Calculations on substitutional mercury on the thallium site in InTlNa2S4 in P2/m (1 in 4) with WC (remark: doubtful: it includes the strain energy of another functional's geometry) yield a substitution energy E_sub of 0.29 eV.